Calculated properties

Ga3B2P3Sb2(11-20) surface (No. 160) (slab thickness = 3.8 Å) was studied in r2SCAN+SOC, where its electron affinity χ equals 3.91 eV.